Simulation summary

Q: What does DFT (r2SCAN) give for TaWRh4Ni2 [#8] (2 + 2 superlattice)?
A: The mean distance from Ta to its 12 nearest neighbours is 2.688 Å and the mean distance from W to its 12 nearest neighbours is 2.669 Å.